Simulation summary

[PET-MAD-S 1.6 (machine-learned potential)] monoclinic PbPd₅ [C2/m]: bulk modulus = 141 GPa
[PET-OMat-S (machine-learned potential)] orthorhombic NbZr₂HfN₄ [Pmm2]: bulk modulus = 251 GPa
[r2SCAN+D3(BJ)] rhombohedral Lu₂CCl₂ [R3̄m]: lattice constant a = 3.579 Å, lattice constant c = 27.13 Å, density = 7.167 g/cm³, mean distance to the nearest neighbour = 2.536 Å, mean distance from Lu to its 6 nearest neighbours = 2.562 Å; vs experiment: a = 3.602, c = 27.16 Å (3R)
[r²SCAN] tetragonal TaKP₂ [I4̄2d] (remark: without LO-TO splitting): top optical phonon = 492 cm-1
[OFR2] trigonal Sn₂Ir₂Cd [P3̄m1], ε_biax = +3% in the (0001) plane: volume = 19.8 Å³/atom
[MS-B86bl] orthorhombic SnIrFeMn [Pmmm]: energy of formation = -0.14 eV/atom
[r²SCAN] ScGa2N3 [Imm2]: mean electron mass = 0.31 m_e
[r2SCAN+D4] tetragonal SrBa₄O₅ [I4/m], strained +1.12% in shear between [110] and [001]: static permittivity = 48.9
[rSCAN] tetragonal PtIrScMg [P4mm] (remark: doubtful): mean Fermi velocity = 4.381 10⁵ m/s
[r²SCAN] tetragonal LiEu₄Ba [P4/mmm] (remark: without LO-TO splitting): top optical phonon = 227 cm-1
[MS1] rhombohedral LuLaSbTe [R3m]: density of states within about 0.2 eV of the Fermi level = 0.399 states/eV per atom, mean Fermi velocity = 6.399 10⁵ m/s
[r²SCAN] tetragonal Pd₄GeSi [P4mm]: volume = 15.0 Å³/atom
[r²SCAN] orthorhombic TaRhO₄ [Cmmm]: calculated band gap = 0.00 eV
[PET-OMAD-S (machine-learned potential)] triclinic GaAlBeTe₃Se [P1]: energy of formation = -0.42 eV/atom
[HSE] wolframite-type nickel molybdate [P2/c], ε_biax = +2% in the (010) plane (remark: not the ground state): volume = 10.8 Å³/atom
[MACE-MPA-0 (machine-learned potential)] B8 aluminum phosphide, P = 8 GPa (remark: without LO-TO splitting): top optical phonon = 335 cm-1
[GGA-PBEsol] orthorhombic WNb₂ZrP₄ [Pmm2]: elastic Debye temperature = 501.2 K
[HSE] monoclinic Sr₄As₂ClBr [P2/m], under biaxial strain of +2% in the (100) plane, other dimensions fixed: calculated smallest direct gap = 2.034 eV
[GGA-PBEsol] Y4ZrCu [P4/mmm]: resistivity times mean free path, ρλ (in the basal plane) = 12.27 10⁻¹⁶ Ω m², resistivity times mean free path, ρλ (along c) = 38.38 10⁻¹⁶ Ω m², Poisson's ratio (Hill average) = 0.267, longitudinal speed of sound in a polycrystal = 4.146 km/s, transverse speed of sound in a polycrystal = 2.338 km/s, elastic Debye temperature = 261.8 K
[GGA-PBEsol] tetragonal gallium(III) telluride (Ga₂Te₃) [I4₁md]: energy of formation = -0.24 eV/atom; vs experiment: Ga2Te3 (α, F-43m): formation enthalpy -239 kJ/mol
[PET-OMAD-S (machine-learned potential)] tetragonal Rh₂SrSiAs [I4mm]: energy of formation = -0.90 eV/atom
[HSE] monoclinic Nb₂Hf₂TiTaSi₄ [P2/m]: density of states within about 0.4 eV of the Fermi level = 0.264 states/eV per atom, highest zone-centre vibration of the computed cell = 483.5 cm⁻¹, energy of mixing from TaTiNb4Si4 and TaTiHf4Si4 in the P4/m structure = -6.333 meV/atom
[GGA-PBEsol] monoclinic Zn₂PbCs₂O₄ [C2/m]: mean electron mass = 0.85 m_e
[HSE] monoclinic IrCo₃Ge₄ [Pm] (remark: doubtful): calculated band gap = 0.35 eV
[LDA (VWN)] cubic Ir₃V [Pm3̄m]: density of states within about 0.2 eV of the Fermi level = 0.571 states/eV per atom, mean Fermi velocity = 4.672 10⁵ m/s
[HSE12] Na2ZrO3 [Cmmm]: calculated band gap = 5.35 eV
[PET-OMat-S (machine-learned potential)] D022 niobium trialuminide (remark: without LO-TO splitting): top optical phonon = 350 cm-1
[DFT-LDA] NbPt3 [Pm-3m]: density of states within about 0.2 eV of the Fermi level = 1.370 states/eV per atom, mean Fermi velocity = 2.356 10⁵ m/s
[HSE] LaSc3S4 [Pm-3m], -1.5% biaxial strain in the (001) plane (remark: without LO-TO splitting): top optical phonon = 413 cm-1
[HISS] cubic Ir₂Na [Fd3̄m]: volume = 16.6 Å³/atom
[TASK] delafossite CuInO2 [R-3m]: calculated smallest direct gap = 1.591 eV
[r²SCAN] monoclinic Y₂SeS₂ [C2/c]: highest zone-centre vibration of the computed cell = 307.4 cm⁻¹, energy of mixing from Y2Se3 and Y2S3 in the C2/c structure = -8.694 meV/atom